[GW (G0W0@PBE)] AlGaIn2O6 (space group P-6m2), +1% biaxial strain in the (0001) plane: computed smallest direct gap = 3.239 eV
[PBE] Co2VTiSi2 (space group Pmc2_1), +1.2% uniaxial strain along [001]: lattice constant a = 3.613 Å, lattice constant b = 6.858 Å, lattice constant c = 6.095 Å, density = 6.000 g/cm³, mean distance to the nearest neighbour = 2.359 Å, shortest distance from Co to its first shell of neighbours = 2.240 Å
[PBE+U] In2ScAlO4 (space group P-3m1) (remark: doubtful): elastic constant C44 = 39.98 GPa, Poisson's ratio (Hill average) = 0.284, longitudinal speed of sound in a polycrystal = 6.103 km/s, transverse speed of sound in a polycrystal = 3.353 km/s, elastic Debye temperature = 467.4 K
[HSE06] Tl8C4Te2SeS (space group R3m), -1% biaxial strain in the (11-20) plane: computed band gap = 0.3 eV
[PBE+D4] B2 ZnAu (space group Pm-3m), +3% shear strain between [001] and [110] (remark: doubtful: the differences between the cells may be largely numerical noise or rounding; without LO-TO splitting): top optical phonon = 178 cm-1
[revPBE] Ni3Pd2 (space group C2/m), no spin (remark: doubtful): density of states within about 0.4 eV of the Fermi level = 2.026 states/eV per atom
[SCAN] CaB2PtO6 (space group R-3), +1.5% biaxial strain in the (10-10) plane: computed smallest direct gap = 2.922 eV
[HSE06@PBE] SnHf3O8 (space group C2/m), on the lattice of SnGe3O8 (remark: doubtful: the cells may differ in a second way, such as a distortion that only some of them made, so their differences needn't come from the stated change): computed band gap = 5.6 eV